Mg1 Rh1 Zr2 (space group P4mm, #99), +0.5% [110] uniaxial strain
functional: r2SCAN meta-GGA
density of states within about 0.2 eV of the Fermi level: 0.464 states/eV per atom
mean Fermi velocity: 4.221 10⁵ m/s
energy relative to the unstrained cell: 0.177 meV/atom
uniaxial stress, positive in tension: 0.621 GPa

zincblende SnGe, at a pressure of 1.5 GPa
functional: r2SCAN meta-GGA
density of states within about 0.2 eV of the Fermi level: 0.010 states/eV per atom

N1 Sc2 V1 Zn1 (space group P4/mmm, #123)
functional: PBEsol+SOC
density of states within about 0.2 eV of the Fermi level: 0.541 states/eV per atom
largest spin moment on one atom: 1.155 μB
largest orbital moment on one atom, in size: 0.020 μB

ScRhNi2 (space group P4/mmm), on the lattice of ScRhPt2
functional: PBEsol+SOC
density of states within about 0.2 eV of the Fermi level: 1.222 states/eV per atom
largest spin moment on one atom: 0.423 μB
largest orbital moment on one atom, in size: 0.041 μB